Computed values

At the HSE06 level, SnSi3O8 [Immm] (on the lattice of SnGe3O8) shows a calculated bandgap of 3.91 eV.
According to HSE06+D3(BJ), Ga2H2IBr3 [P3m1] has a calculated bandgap of 0.00 eV.
At the HSE06 level, orthorhombic HfZr2MoN4 [Pmmm] shows a calculated bandgap of 0.00 eV.
According to MS-PBEl, tetragonal MgScTi2N [P4/mmm] has a calculated bandgap of 0.00 eV.
At the HSE06 level, rhombohedral NiPtBr6 [R-3] (remark: not the ground state) shows a calculated bandgap of 1.70 eV.
At the HSE06 level, HgCd2S2Se [I-4m2] shows a calculated bandgap of 1.29 eV.
According to WC, MnPdCuGe2 [I-4m2] has a calculated bandgap of 0.00 eV.
According to HSE06, monoclinic NbPtPd4 [P2/m] has a calculated bandgap of 0.00 eV.